β-Bi2Ti4O11 (-0.5% uniaxial strain along [010]) was studied in PET-OMAD-S (machine-learned potential), where its strain energy E_s equals 0.230 meV/atom and its axial stress under uniaxial loading (tensile positive) equals -1.236 GPa.
Within DFT (PBEsol), KNa2Au3P2 in No. 166 (+4.5% shear strain between [1-100] and [0001]) is found to have a strain energy E_s of 2.391 meV/atom and a shear stress of 0.755 GPa.
chalcopyrite-type ZnSnP2 (-1.5% uniaxial strain along [110]) was studied in DFT (PBEsol), where its strain energy E_s equals 1.736 meV/atom and its axial stress under uniaxial loading (tensile positive) equals -1.674 GPa.
Within SCAN+rVV10, ferroelectric orthorhombic HfO2 (+1% biaxial strain in the (100) plane) is found to have a strain energy E_s of 3.130 meV/atom and an average of the two in-plane principal stresses (tension taken as positive) of 4.969 GPa.
Within DFT-LDA, In2Te in No. 12 (-3% biaxial strain in the (001) plane) (remark: doubtful) is found to have a strain energy E_s of 15.57 meV/atom and an average of the two in-plane principal stresses (tension taken as positive) of -2.381 GPa.
CsKPdCl4 in No. 47 (+1.5% biaxial strain in the (001) plane) was studied in DFT (r2SCAN), where its strain energy E_s equals 1.211 meV/atom and its average of the two in-plane principal stresses (tension taken as positive) equals 0.375 GPa.
LaAuSe2 in C2/m (-3% biaxial strain in the (001) plane, other dimensions held) was studied in optB86b-vdW, where its strain energy E_s equals 17.51 meV/atom and its average of the two in-plane principal stresses (tension taken as positive) equals -3.350 GPa.
Within DFT (r2SCAN), ScGaN2 in R-3m (-1% uniaxial strain along [0001]) is found to have a strain energy E_s of 1.297 meV/atom and an axial stress under uniaxial loading (tensile positive) of -4.184 GPa.
Within DFT (r2SCAN), CsRbCaH4 in No. 107 (+4.5% shear strain between [100] and [001]) is found to have a strain energy E_s of 1.114 meV/atom and a shear stress of 0.355 GPa.
10H-ZnS (-0.8% biaxial strain in the (0001) plane) was studied in DFT (r2SCAN), where its strain energy E_s equals 1.278 meV/atom and its average of the two in-plane principal stresses (tension taken as positive) equals -1.324 GPa.
2H-WS2 in No. 194 (+6.75% shear strain between [0001] and [1-100]) was studied in rVV10, where its strain energy E_s equals 3.104 meV/atom and its shear stress equals 0.452 GPa.
SnMo2S5Se in No. 8 (-2% biaxial strain in the (001) plane) was studied in r2SCAN+rVV10 (remark: doubtful), where its strain energy E_s equals 5.588 meV/atom.